First-principles data

Ge4MgSSe4 (R3m) by MACE-MPA-0 (machine-learned potential) => softest optical mode frequency at q = 0 (negative if unstable) 40.58 cm⁻¹